RPBE run on a single Mg adatom at a B step (with a triangular microfacet) of Ti(0001) (remark: the same calculation in r2SCAN+rVV10 missed its lab check on metal adatoms) finished: adatom binding energy at the foot of the step, relative to the free atom (negative if bound) = -1.773 eV
r2SCAN+rVV10 run on isolated Mo adatom on Re(0001) at an A step (square microfacet) (remark: this method missed its lab check on metal adatoms) finished: adatom binding energy at the foot of the step, relative to the free atom (negative if bound) = -6.020 eV
RPBE run on isolated In adatom on Ni(111) at an A step (square microfacet) (remark: the same calculation in r2SCAN+rVV10 missed its lab check on metal adatoms) finished: adatom binding energy at the foot of the step, relative to the free atom (negative if bound) = -3.137 eV
RPBE run on isolated Cu atom adsorbed at the B-type ledge of Zr(0001) (triangular microfacet geometry) (remark: the same calculation in r2SCAN+rVV10 missed its lab check on metal adatoms; the program warned about an electronic state; the slab's magnetism may be an artefact) finished: adatom binding energy at the foot of the step, relative to the free atom (negative if bound) = -3.432 eV
r2SCAN+rVV10 run on a single Mn adatom at an A step (with a square microfacet) of Zn(0001) (remark: this method missed its lab check on metal adatoms; the adatom is metastable, as it's lower once it enters or rearranges the surface) finished: adatom binding energy at the foot of the step, relative to the free atom (negative if bound) = -2.685 eV
PBEsol run on isolated In atom adsorbed at the B-type ledge of Ag(111) (triangular microfacet geometry) (remark: the same calculation in r2SCAN+rVV10 missed its lab check on metal adatoms) finished: adatom binding energy at the foot of the step, relative to the free atom (negative if bound) = -3.206 eV
r2SCAN+rVV10 run on a single Mg adatom at a close-packed step of V(110) (remark: this method missed its lab check on metal adatoms) finished: adatom binding energy at the foot of the step, relative to the free atom (negative if bound) = -2.484 eV
r2SCAN+rVV10 run on isolated Ti adatom on Pt(111) at an A step (square microfacet) (remark: this method missed its lab check on metal adatoms; the slab's magnetism may be an artefact) finished: adatom binding energy at the foot of the step, relative to the free atom (negative if bound) = -7.698 eV
PBEsol run on a single Ni adatom at an A step (with a square microfacet) of Ir(111) (remark: the same calculation in r2SCAN+rVV10 missed its lab check on metal adatoms; functionals disagree on its spin) finished: adatom binding energy at the foot of the step, relative to the free atom (negative if bound) = -5.747 eV
PBEsol run on isolated In adatom on Ru(0001) at an A step (square microfacet) (remark: the same calculation in r2SCAN+rVV10 missed its lab check on metal adatoms) finished: adatom binding energy at the foot of the step, relative to the free atom (negative if bound) = -4.463 eV
r2SCAN+rVV10 run on a single Pd adatom at a B step (with a triangular microfacet) of Hf(0001) (remark: this method missed its lab check on metal adatoms; the slab's magnetism may be an artefact) finished: adatom binding energy at the foot of the step, relative to the free atom (negative if bound) = -5.872 eV
RPBE run on isolated Sn adatom on Os(0001) at an A step (square microfacet) (remark: the same calculation in r2SCAN+rVV10 missed its lab check on metal adatoms) finished: adatom binding energy at the foot of the step, relative to the free atom (negative if bound) = -4.893 eV